Simulation summary

With r2SCAN+rVV10, we obtain for the (010) surface plane of TiIrGe (Pnma, orthorhombic) (5.9 Å film) (remark: doubtful: it includes the strain energy of another functional's geometry) a surface energy γ of 2.3 J/m2.
With PET-MAD-S 1.6 (machine-learned potential), we obtain for the (11-20) surface of CdZn2S2Se (R3m) (5.9 Å film) a surface energy γ of 0.4 J/m2.